First-principles data

ordered Hf₀.₅Zr₀.₅N (space group Fdd2) | PET-OMat-S (machine-learned potential) | polycrystalline shear wave velocity: 3.698 km/s | Debye temperature (elastic): 534.9 K
R8 Si | LDA | polycrystalline shear wave velocity: 5.020 km/s | Debye temperature (elastic): 636.3 K [experiment: Si (Fd-3m): transverse speed of sound 5.84 km/s (approximate), Debye temperature 645 K (single crystal, 280 K)]
ZnFe₂HfO₆ (space group R3) | PBE | polycrystalline shear wave velocity: 2.768 km/s | Debye temperature (elastic): 416.7 K
Sn₃PbSeS₃ (space group Immm) | PBEsol | polycrystalline shear wave velocity: 2.267 km/s | Debye temperature (elastic): 257.5 K